At the r2SCAN+rVV10 with HSE06 band edges level, Na3OCl(100) on a CaCd2P2(0001) substrate shows a valence band offset of Na3OCl with respect to CaCd2P2 of -2.01 eV and a conduction band offset of Na3OCl with respect to CaCd2P2 of 0.04 eV.

At the r2SCAN+rVV10 level, the ZrSiS(001)/ScPdSb(110) interface (remark: this method failed a lab check: work of separation) shows an ideal work of separation of 0.98 J m-2.